DFT results

## polar o-Hf0.5Zr0.5O2 co-doped on the cation sublattice with Y (12.5%) and Mo (6.25%), unstressed, one Hf13Zr13Y4Mo2O64 special quasi-random structure, single-domain, long axis labelled 1, positive 3 along the polarization relative to the fluorite parent phase
PBEsol results
remark: not checked against measurements
elastic constant C44: 76 GPa
elastic constant C55: 67 GPa
elastic constant C66: 104 GPa

## vacancy-compensated Pr-doped Pca2₁ Hf0.5Zr0.5O2, Pr on 12.5% of cation sites and vacancies on 3.12% of O sites, unstressed, one Hf14Zr14Pr4O62 special quasi-random structure, single-domain, long axis labelled 1, positive 3 along the polarization relative to the fluorite parent phase
PBEsol results
remark: not checked against measurements
elastic constant C44: 69 GPa
elastic constant C55: 55 GPa
elastic constant C66: 91 GPa

## vacancy-compensated Eu-doped Pca2₁ HfO2, Eu on 18.8% of cation sites and vacancies on 4.69% of O sites, unstressed, one Hf26Eu6O61 special quasi-random structure, single-domain, long axis labelled 1, positive 3 along the polarization relative to the fluorite parent phase
PBEsol results
remark: not checked against measurements; the polar phase is strongly distorted; a more distorted form of the stress-free polar phase is lower
elastic constant C44: 66 GPa
elastic constant C55: 60 GPa
elastic constant C66: 70 GPa

## vacancy-compensated Mg-doped Pca2₁ Hf0.25Zr0.75O2, Mg on 3.12% of cation sites and vacancies on 1.56% of O sites, unstressed, one Zr24Hf7MgO63 special quasi-random structure, single-domain, long axis labelled 1, positive 3 along the polarization relative to the fluorite parent phase
r²SCAN+rVV10 results
remark: not checked against measurements
elastic constant C44: 84 GPa
elastic constant C55: 82 GPa
elastic constant C66: 118 GPa

## polar orthorhombic (Pca21) HfO2 with Mg on 6.25% of the cation sites and W on 6.25% of the cation sites, stress-free, one quasi-random Hf28Mg2W2O64 cell, single domain, axis 1 the long one and 3 along the polarization as counted from fluorite
HSE06 results
remark: not checked against measurements
elastic constant C44: 91 GPa
elastic constant C55: 76 GPa
elastic constant C66: 117 GPa